Simulation summary

According to r²SCAN + a Boltzmann size-effect model, Li2PtIn (F-43m) (single-crystalline, (001) top surface, in-plane current with I ⟂ [110], specularity parameter p = 0 at all surfaces) (remark: not checked against measurements; its bulk resistivity comes from a calculation that missed its lab check) has a resistivity at 295 K for a film thickness of 5 nm of 19.6 μΩ·cm, a resistivity at 295 K for a film thickness of 10 nm of 14.4 μΩ·cm and a resistivity at 295 K for a film thickness of 20 nm of 11.5 μΩ·cm.
According to r2SCAN, interstitial Ar (Ar_i) in titanium nitride (TiN) (Fm-3m) (another low site, Ar takes a site of N and pushes that atom out, Ar next to 4 N and 6 Ti, host N displaced off the lattice sites, 0.55 Å from the nearest ideal N site) has a partial charge on argon from Bader analysis of -0.22 e and a QTAIM atomic basin volume of Ar of 12.8 Å3.
According to r2SCAN, substitutional Ta on the Si site (TaSi) in beta-silicon nitride (spin magnetic moments of 1 and 0 μB in charge states 0 and -1, respectively) (remark: the spin is unsure; a lower electronic state was found; such energies were too low in their lab check) has a classical (Franck-Condon) emission energy for radiative electron capture at charge 0 of 0.35 eV, a vertical excitation energy from the defect level to the CBM, initial charge state -1 of 2.54 eV, an E_em^vert (h⁺ capture, initial q = -1) of 2.45 eV and a Franck-Condon photoionization energy for hole release from charge 0 of 4.64 eV.
At the r²SCAN+rVV10 level, polar orthorhombic (Pca21) Hf0.5Zr0.5O2 with Ca on 3.12% of the cation sites and compensating vacancies on 1.56% of the O sites ((111) film at -2% biaxial strain, one quasi-random Zr16Hf15CaO63 cell) (remark: not checked against measurements) shows a cell length a of 5.207 angstrom, a b lattice parameter of 5.014 angstrom and a c of 5.053 angstrom.
According to HSE06, model 2 of the a-SiO2/a-InGaZnO4 interface with a nearby O vacancy and added S (distance from interface 2 into the amorphous InGaZnO4: 1.3 Å) (remark: one site in one model; a lower structure may be missing; includes a wider rearrangement of the stack; its depth differs with its charge; not checked against measurements) has a binding energy with respect to atomic S (positive = exothermic binding), q = +2 → +2 of 2.55 eV.
At the HSE06 (partly with r²SCAN force constants) + T-matrix and Boltzmann transport level, substitutional P on the As site (PAs) in gallium arsenide (GaAs) (neutral charge state, defect density 1×10²⁰ cm⁻³) (remark: the same calculation in r2SCAN missed its lab check) shows a κ_L at 200 K of 62.1 W/mK, a κ_L at 400 K of 29.8 W/mK and a κ_L at 600 K of 19.2 W/mK.
At the r2SCAN level, the hcp Ru(0001) / Pnma Rh2Si(010) junction (written bottom/top, 12:2 surface unit cells matched, mismatch strain up to 2.4%, each crystal twisted by 3° from the previous one (close-packed rows)) (remark: an idealized interface) shows an electrons lost per unit area by the lower Ru (Bader analysis, negative if gained) of 0.1 e/nm² and an areal net Bader charge of the upper Rh2Si of -0.1 e/nm².
According to HSE06 on r²SCAN geometries, an O atom (of a hydroxyl; neighbours In at 2.23 Å (which has 6 O), In at 2.31 Å (6 O), In at 2.32 Å (7 O); H at 0.981 Å; 0.98 Å from the defect) at interstitial H (charge -1; as a hydroxyl; nearest metals In at 2.5 Å, In at 2.6 Å, In at 2.7 Å, Zn at 2.8 Å and In at 2.8 Å) in amorphous In-Ga-Zn-O (In:Ga:Zn = 3:1:1) (remark: such values missed their lab check; a learned potential made the glass; metals trap two of the electrons, and in HSE06 such forms are almost never as stable as charge +1; includes a lasting rearrangement of the glass) has a ¹⁷O quadrupole coupling constant (C_Q) of -4.76 MHz and a quadrupolar asymmetry parameter η_Q of 0.50.
At the r2SCAN level, a free-standing 0.67 nm thick (110) film of molybdenum (Mo) (Im-3m) (3 layers of atoms, upper face decorated with ordered hydrogen adatoms at an areal density of 7.1 nm⁻²) (remark: this method missed its lab check on elements' work functions) shows an average work function of the top and bottom surfaces of 4.65 eV.
According to r²SCAN+rVV10, Ruddlesden-Popper Sr5Ti4O13 ((001) film at +1% biaxial strain, space group Cmc21, the ideal Ruddlesden-Popper cell's axes a ≤ b) (remark: this method missed its lab check; functionals disagree on how polar it is; the cell is polar, so this may be a frozen ferroelectric's response; its symmetry isn't settled; r2SCAN+rVV10 missed a lab check of how strain shifts anatase's soft mode) has a wavenumber of the soft transverse optical phonon polarised along a of 81 cm-1, a b-axis soft-mode frequency of 81 cm-1, a soft TO mode frequency for E ∥ c of 172 cm-1, a proportion of the ionic dielectric response along a arising from the soft phonon of 0.60, a soft-mode fraction of the ionic dielectric constant along b of 0.60 and a ratio of the soft-mode dielectric strength to the ionic permittivity along c of 0.20.
At the RPBE level, N at a (10-13)[1-210] STGB in hcp Ru (solute coverage of 1.5 nm⁻²) (remark: the same calculation in r2SCAN missed its lab check) shows a solute segregation energy from its most stable site in bulk Ru to the most favourable segregation site (negative for exothermic segregation) of -1.26 eV.
At the LAK on r²SCAN geometries level, a Ga atom (bonded to 4 O at 1.81 to 1.87 Å) in amorphous In-Ga-Zn-O (In:Ga:Zn = 1:1:4) (defect-free quenched configuration #1) (remark: such values missed their lab check; a learned potential made the glass; the sign means little, as η is near 1) shows a ⁷¹Ga quadrupole coupling constant (C_Q) of 13.0 MHz.